r2SCAN run on YCr2Al20 in Fd-3m finished: Y 4d PDOS at EF (states/eV/Y atom) = 0.55, Cr 3d PDOS at EF (states/eV/Cr atom) = 0.93, Al 3p PDOS at EF (states/eV/Al atom) = 0.23
r2SCAN run on MgNiPt2 in I4/mmm finished: g(EF) = 0.63 per eV per atom
r²SCAN+rVV10 run on C14H20O8 in C2 finished: E above hull = 222 meV atom⁻¹, cohesion energy = 4.64 eV atom⁻¹, mass density = 1.48 g/cm3
r²SCAN shifted to the HSE06 gap run on BiCu2VO6 in P-1 finished: static refractive index n(0) = 2.20, ε_inf = 4.84, index of refraction at 589 nm = 2.28, double refraction at long wavelengths = 0.154, birefringence at 589 nm = 0.194, constringence = 18